First-principles data

Q: What does DFT-PBE give for Co3PdSi4 (No. 146) (at 16 gigapascals)?
A: The density of electronic states g(E) within roughly 0.2 eV on either side of the Fermi level is 0.401 states/eV per atom.

Q: What does DFT (LDA) give for PdAg2Cu3Sn2 (Pm)?
A: The E_f is 0.0 eV per atom.